Calculated properties

[AM05] Ni2Ag2In5Bi in P3m1, substitutional Pb impurity at the In site (6-fold site), 1-in-15 replacement: density of states within about 0.4 eV of the Fermi energy = 0.441 states/eV per atom
[PBEsol] Sr3Au2Sn2Pb2 in Cm: density of states within about 0.4 eV of the Fermi energy = 0.405 states/eV per atom, Hill-averaged shear modulus GH = 21.57 GPa, polycrystalline Young's modulus (Hill) = 55.89 GPa, maximum zone-centre vibrational frequency of the computational cell = 161.6 cm⁻¹, ΔE_mix vs. C2/m Sr3Au2Sn4 and C2/m Sr3Au2Pb4 = 1.752 meV/atom, isotropic Poisson ratio (VRH) = 0.296